First-principles data

Formula  Case  Theory  Remark  250 °C desorption rate constant of the gaseous product, as log10(k/s⁻¹)
amorphous SiO2 with 4.1 F per nm²  reaction F* + Hf(MeCp)2Me(OMe) → OMe* + Hf(MeCp)2MeF (Hf(MeCp)2Me(OMe) = methoxo(methyl)bis(methylcyclopentadienyl)hafnium), 1.45 nm² cell, gas at 10 Pa  transition-state theory on ωB97M-V//r2SCAN+rVV10  not checked against measurements; one patch of a glass that a learned potential made; the slab has a lower form  12.5
β-Si₃N₄(0001) functionalized with Si-H (6.0 nm⁻²) and NH (6.0 nm⁻²)  reaction Ru(dmbd)(CO)3 → Ru(dmbd)(CO)2* + CO (Ru(dmbd)(CO)3 = tricarbonyl(2,3-dimethylbutadiene)ruthenium), in-plane cell area 1.50 nm², pressure of the gas 10 Pa  transition-state theory on optB88-vdW//r2SCAN+rVV10  not checked against measurements  13.0
amorphous HfO₂ surface bearing 6.7 OH groups per nm²  reaction O-H* + B2H6 → O-B2H5* + H2, in-plane cell area 1.19 nm², pressure of the gas 10 Pa  transition-state theory on HSE06-D3(BJ)//r2SCAN+rVV10  not checked against measurements; one patch of a glass that a learned potential made; other bonds change too  12.9
Si(110):H with one Si–H bond per top-layer atom  reaction Si-H* + GeCl4 → Si-Cl* + GeHCl3, in-plane cell area 1.25 nm², pressure of the gas 10 Pa  transition-state theory on optB88-vdW//r2SCAN+rVV10  not checked against measurements  12.9